DFT results

formula	symmetry	system	functional	remark	result	measured
TiWRuCu	P4mm, tetragonal	-	PET-OMat-S (machine-learned potential)	-	bulk elastic modulus 194 GPa	-
wurtzite GaN	P6_3mc, hexagonal	-	PW91	doubtful: it includes the strain energy of another functional's geometry	E_form -0.42 eV atom⁻¹	formation enthalpy = -37.7 kcal/mol (N2 equilibrium pressure)
Rb4TiPtCl12	P-3m1	-	PET-MAD-S 1.6+D3(BJ) (machine-learned potential)	-	lowest zone-centre optic mode frequency (negative when imaginary) 21.44 cm-1	-
Hf3Zr2C2N3	Cm	+3% biaxial strain in the (100) plane	LAK	-	calculated band gap 0.00 eV	-
ordered In0.5Ga1.5O3	Cm, monoclinic	pressurized to 1.5 GPa	PBEsol	-	electron effective mass 0.20 m_0	-
VCuCl2F	C2/m, monoclinic	pressurized to 4.5 GPa	PET-OMat-S (machine-learned potential)	-	volume 17.4 Å^3/atom	-
WHfTe4	-	ultrathin sheet, isotropic in-plane strain of +0.5%	SCAN	-	work function 5.23 eV	-
Pb2TiSnO6	Pmm2, orthorhombic	+1.5% biaxial strain parallel to (100)	MACE-MPA-0 (machine-learned potential)	-	volume 14.0 Å^3/atom	-